Computed values

Within r2SCAN+rVV10, the (001) surface of ScIrO4 in P21/c (10.5 Å film) is found to have a specific surface energy of 1.61 J/m². zinc metatitanate(110) in Cmc2_1, #36 (t_film = 11.8 Å) was studied in MACE-MPA-0 (machine-learned potential), where its specific surface energy equals 0.79 J/m². Ti6PtTe2(10-10) in P-62m, #189 (t_film = 12.5 Å) was studied in PET-MAD-S 1.6 (machine-learned potential), where its specific surface energy equals 1.31 J/m². tin monocarbide(11-20) in R-3m, #166 (t_film = 3.5 Å) was studied in PBEsol, where its specific surface energy equals 0.67 J/m². Within PET-OMat-S (machine-learned potential), Sr2NiCuP2(11-20) in P-6m2, #187 (t_film = 4.0 Å) is found to have a specific surface energy of 0.85 J/m². Within BLYP, ZrIrPtZn(100) in I-4m2, #119 (t_film = 4.1 Å) (remark: doubtful: it includes the strain energy of another functional's geometry) is found to have a specific surface energy of 1.58 J/m². Within LDA, the (11-20) surface of LaAlWO6 in P312 (10.1 Å film) (remark: doubtful: it includes the strain energy of another functional's geometry) is found to have a specific surface energy of 1.26 J/m². Within r2SCAN+D3(BJ), the (001) surface of V3B3C in Cmcm (5.9 Å film) is found to have a specific surface energy of 4.16 J/m². Sc3Se(001) in Cmcm, #63 (t_film = 16.9 Å) was studied in LDA (remark: doubtful: it includes the strain energy of another functional's geometry), where its specific surface energy equals 1.64 J/m². Within PBEsol, PdSnS(001) in P2_13, #198 (t_film = 9.2 Å) is found to have a specific surface energy of 0.81 J/m². Within TM, D022 niobium trialuminide(100) in I4/mmm, #139 (t_film = 3.8 Å) (remark: doubtful: it includes the strain energy of another functional's geometry) is found to have a specific surface energy of 2.39 J/m². Within r2SCAN+SOC, tetragonal molybdenum digermanide(100) (t_film = 6.6 Å) is found to have a specific surface energy of 2.11 J/m².